{"formula": "PbGd2I2", "sg": "P-3m1, trigonal", "xc": "r2SCAN+rVV10", "effective mass of conduction electrons within the a–b plane [m_0]": 0.27, "effective electron mass in the c direction [m_0]": 1.0}